ScInAlN3 in P3m1
functional: PBEsol
mean atomic volume: 10.7 Å^3/atom